CsTa6W3Si18N36 (P-6m2) by r2SCAN -> enthalpy of formation -1.17 eV atom⁻¹